crystal	method	remark	standard deviation over sites of the effective correlation energy U [eV]
a-Ga-Zn-O (Ga:Zn = 1:2) containing an O_i defect	HSE06 (relaxed in HSE06)	a learned potential made the glass; not checked against measurements, and a related check on crystals missed	0.45